{"compound": "B2 FeCo(210) surface", "method": "r2SCAN", "work function [eV]": 4.33}
{"compound": "Ag2CdSiTe4", "space_group": "No. 82", "system": "temperature: 300, mass of: Cd, mass: 200.6", "method": "Boltzmann equation in r²SCAN, with Cd's mass set to 200.6", "mean lattice thermal conductivity at 300 K by the Boltzmann equation in r2SCAN, with one element's mass changed [W/(m K)]": 0.97, "lattice thermal conductivity in its best direction at 300 K by the Boltzmann equation in r2SCAN, with one element's mass changed [W/(m K)]": 1.01, "lattice thermal conductivity in its worst direction at 300 K by the Boltzmann equation in r2SCAN, with one element's mass changed [W/(m K)]": 0.95, "ratio of the best direction's lattice thermal conductivity to the worst's at 300 K by the Boltzmann equation in r2SCAN, with one element's mass changed": 1.07, "mean lattice thermal conductivity with one isotope of each element at 300 K by the Boltzmann equation in r2SCAN, with one element's mass changed [W/(m K)]": 0.98, "mean width of the phonons, as a share of their frequency, at 300 K by the Boltzmann equation in r2SCAN, with one element's mass changed [%]": 4.80}
{"compound": "Be2AsN3(100) surface", "space_group": "No. 44", "method": "r2SCAN", "surface energy [J/m²]": 2.01}
{"compound": "ZrCl2", "space_group": "No. 194", "method": "G₀W₀@r²SCAN", "electrons' onset of fast impact ionisation by G0W0 [eV]": 3.7, "calculated band gap by G0W0, as the ionisation rates use it [eV]": 1.52, "holes' onset of fast impact ionisation by G0W0 [eV]": 6.2, "lifetime of electrons 15 eV above the conduction bottom by G0W0 [fs]": 0.51}
{"compound": "RbBaSb", "space_group": "No. 62", "method": "HSE06", "calculated least direct gap [eV]": 1.28, "calculated band gap with spin-orbit coupling [eV]": 1.24}
{"compound": "AgCuIn2S4", "space_group": "No. 82", "system": "bands: hse06, direction: fastest, kelvin: 300, field: 100, length: 50", "method": "ensemble Monte Carlo (on r²SCAN's valleys corrected by HSE06)", "mean velocity of electrons over their first 50 nm at 100 kV/cm [10⁷ cm/s]": 3.34, "electron mobility along the field by Monte Carlo [cm²/(V s)]": 1400}
{"compound": "CsLu(O2)2", "space_group": "No. 88", "method": "r²SCANh, of the electrons alone, at long wavelengths", "birefringence": 0.016, "refractive index": 1.647}
{"compound": "Sc4O5", "space_group": "No. 87", "system": "spin-orbit: if heavy", "method": "phonons alone in r²SCAN, at 300 K", "phonon-limited resistivity at 300 K in r2SCAN, with any correction for spin-orbit coupling [μΩ cm]": 29.95, "mean free path of electrons at 300 K in r2SCAN, with any correction for spin-orbit coupling [nm]": 5.1}
{"compound": "LiMg2Bi2", "space_group": "No. 12", "method": "r²SCAN+rVV10", "plasma frequency along a [eV]": 0.85, "plasma frequency along b [eV]": 7.33, "plasma frequency along c [eV]": 0.82, "highest plasma frequency of any direction [eV]": 7.33}
{"compound": "Y2GeO5", "space_group": "Pnma", "method": "r2SCAN", "bulk modulus [GPa]": 152}
{"compound": "pyrochlore Sc2Si2O7(331) surface", "space_group": "No. 227", "method": "r²SCAN+rVV10", "surface energy [J/m²]": 2.00}
{"compound": "Ba2MgH2O2", "space_group": "No. 139", "system": "wavelength: 248, thickness: 2000, diameter: 50, bias: 3, gap: HSE06, bands: semilocal", "method": "a photodiode's simulation (drift-diffusion, with HSE06's gap and AMSET on r²SCAN's bands)", "photodiode bandwidth [GHz]": 6.64, "quantum efficiency at 248 nm [%]": 100, "bandwidth-efficiency product [GHz]": 6.64, "saturation current density [A/cm²]": 516.8}